DFT results

The initial uptake of HfCl4 after the inhibitor acetic acid (100 Pa; a full layer wherever it stays) on bare Cu(111) vs. AlN(0001), surface Al atoms ¾ NH$_{2}$-capped and ¼ NH$_{3}$-capped (10 Pa precursor partial pressure) was studied in transition-state theory on rev-vdW-DF2//r²SCAN+rVV10 (no better than guessing on published processes) (remark: this method missed its lab check on sticking probabilities; first steps on ideal surfaces, not a film's selectivity; this approach missed its lab check on selectivity; uptake on Cu(111) is rough), where its log10 of the uptake selectivity for Cu(111) over AlN (ratio of rates) at 150 °C equals 0.6 and its log10 of the uptake selectivity for Cu(111) over AlN (ratio of rates) at 250 °C equals 0.4.